{"compound": "gaseous ScCl2(NCO)", "system": "name: dichloro(isocyanato)scandium", "method": "binary-encounter-Bethe (BEB) theory on G0W0 levels//ωB97X-D3(BJ)", "remark": "not checked against measurements", "electron-impact total ionization cross section (TICS) at 100 eV [Å²]": 14.3, "electron-impact total ionization cross section (TICS) at 200 eV [Å²]": 11.5, "electron-impact total ionization cross section (TICS) at 500 eV [Å²]": 6.85, "electron-impact total ionization cross section (TICS) at 1000 eV [Å²]": 4.17}
{"compound": "gaseous GeMe4", "system": "name: tetramethylgermane", "method": "binary-encounter-Bethe (BEB) theory on G0W0 levels//ωB97X-D3(BJ)", "remark": "not checked against measurements", "electron-impact total ionization cross section (TICS) at 100 eV [Å²]": 16.0, "electron-impact total ionization cross section (TICS) at 200 eV [Å²]": 12.3, "electron-impact total ionization cross section (TICS) at 500 eV [Å²]": 7.05, "electron-impact total ionization cross section (TICS) at 1000 eV [Å²]": 4.22}
{"compound": "gaseous AcOH", "system": "name: acetic acid", "method": "binary-encounter-Bethe (BEB) theory on G0W0 levels//ωB97X-D3(BJ)", "remark": "not checked against measurements", "electron-impact total ionization cross section (TICS) at 100 eV [Å²]": 8.01, "electron-impact total ionization cross section (TICS) at 200 eV [Å²]": 6.75, "electron-impact total ionization cross section (TICS) at 500 eV [Å²]": 4.15, "electron-impact total ionization cross section (TICS) at 1000 eV [Å²]": 2.56}
{"compound": "gaseous InOF", "system": "name: fluorooxoindium", "method": "binary-encounter-Bethe (BEB) theory on G0W0 levels//ωB97X-D3(BJ)", "remark": "not checked against measurements", "electron-impact total ionization cross section (TICS) at 100 eV [Å²]": 7.30, "electron-impact total ionization cross section (TICS) at 200 eV [Å²]": 6.46, "electron-impact total ionization cross section (TICS) at 500 eV [Å²]": 4.20, "electron-impact total ionization cross section (TICS) at 1000 eV [Å²]": 2.67}
{"compound": "gaseous (SiH2O)3", "system": "name: cyclotrisiloxane", "method": "binary-encounter-Bethe (BEB) theory on G0W0 levels//ωB97X-D3(BJ)", "remark": "not checked against measurements", "electron-impact total ionization cross section (TICS) at 100 eV [Å²]": 14.4, "electron-impact total ionization cross section (TICS) at 200 eV [Å²]": 11.7, "electron-impact total ionization cross section (TICS) at 500 eV [Å²]": 6.93, "electron-impact total ionization cross section (TICS) at 1000 eV [Å²]": 4.22}
{"compound": "gaseous disilazane", "method": "binary-encounter-Bethe (BEB) theory on G0W0 levels//ωB97X-D3(BJ)", "remark": "not checked against measurements", "electron-impact total ionization cross section (TICS) at 100 eV [Å²]": 10.5, "electron-impact total ionization cross section (TICS) at 200 eV [Å²]": 7.96, "electron-impact total ionization cross section (TICS) at 500 eV [Å²]": 4.50, "electron-impact total ionization cross section (TICS) at 1000 eV [Å²]": 2.68}
{"compound": "gaseous TaCl4(OiPr)", "system": "name: tetrachloro(isopropoxo)tantalum", "method": "binary-encounter-Bethe (BEB) theory on G0W0 levels//ωB97X-D3(BJ)", "remark": "not checked against measurements", "electron-impact total ionization cross section (TICS) at 100 eV [Å²]": 27.1, "electron-impact total ionization cross section (TICS) at 200 eV [Å²]": 21.3, "electron-impact total ionization cross section (TICS) at 500 eV [Å²]": 12.4, "electron-impact total ionization cross section (TICS) at 1000 eV [Å²]": 7.47}